{"formula": "amorphous InGaZnO₄ (a-InGaZnO₄)", "case": "O atom (bonded to 3 In, 1 Ga and 1 Zn at 1.94 to 2.43 Å), defect-free, quenched sample 6", "xc": "HSE06 on r2SCAN geometries", "remark": "such values missed their lab check; a learned potential made the glass", "C_Q (e²qQ/h) of ¹⁷O [MHz]": 1.03}
{"formula": "β-ZrF4(100)", "case": "ligand transfer F* + SiCl4 → Cl* + SiFCl3, which hands Cl to a top Zr atom (originally bonded to 6 F), 1.54 nm² cell", "xc": "r2SCAN+rVV10", "QTAIM charge of the reacting Zr atom in the transition state [e]": 2.85, "QTAIM charge of the reacting F atom in the transition state [e]": -0.84, "QTAIM charge of the reacting Si atom in the transition state [e]": 3.02, "QTAIM charge of the reacting Cl atom in the transition state [e]": -0.68}
{"formula": "beta-Si₃N₄", "case": "Fe at an interstitial site, charge +1, spin 3/2, about S6 symmetry, nucleus: Fe with 6 N at 2.44 Å, part of the defect and with the most spin", "xc": "PBEsol on HSE06 geometries", "remark": "transition-metal guests' couplings missed their lab check; the orbital term is left out, and may be large", "isotropic hyperfine constant a of iron-57 [MHz]": -12.3, "b(⁵⁷Fe) in A∥ = a + 2b [MHz]": -0.02}
{"formula": "Hf₀.₅Zr₀.₅O₂ in the orthorhombic Pbcn structure with 6.25% Gd and 6.25% Ta substitution on the cation sublattice", "case": "stress-free, one quasi-random Hf14Zr14Gd2Ta2O64 cell", "xc": "r2SCAN", "remark": "not checked against measurements", "energy above the polar orthorhombic phase (Pca2_1) [meV per formula unit]": 38.6}
{"formula": "2H-WSe₂:V (P63/mmc, [V] = 3.2×10²⁰ cm⁻³, 2% of W sites)", "case": "bulk layered crystal, periodic array of neutral dopants, at the undoped r2SCAN+rVV10 lattice, no spin-orbit coupling", "xc": "TASK on r2SCAN+rVV10 geometries", "remark": "the same calculation in HSE06 missed its lab check; the sampled k-points may miss some valleys", "m*_opt (undoped host + jellium, same hole concentration) [mₑ]": 0.820, "unscreened plasma energy of the pristine host with as many holes and a uniform compensating background charge [eV]": 0.736}
{"formula": "atomic chlorine adsorbed as a layer on Mo(321)", "case": "1.11 nm² cell", "xc": "RPBE//rev-vdW-DF2", "remark": "a forced packing, past saturation", "adlayer formation energy per adsorbate at 16.2/nm², with gas-phase Cl₂ as the reference state [eV]": -1.02}
{"formula": "gaseous GaCl(NMe3)⁺", "case": "doublet, cation of: chloro(trimethylamine)gallium", "xc": "ωB97X-D3(BJ)", "ZPE correction [eV]": 3.411}
{"formula": "layered hexagonal Al₀.₇₅Sc₀.₂₅N alloyed with Y (12.5% of the cation sublattice), flat layers imposed", "case": "stress-free, one quasi-random Al30Sc12Y6N48 cell", "xc": "r2SCAN", "remark": "not checked against measurements", "energy relative to the wurtzite phase [meV per formula unit]": 124.6}